Calculated properties

Calculations on monoclinic Br1 Cl2 Hf1 I1 (Pc, monoclinic) with HSEsol (remark: doubtful: it includes the strain energy of another functional's geometry) yield an energy of mixing from HfCl2Br2 and HfCl2I2 in the P2/c structure of 1.485 meV/atom.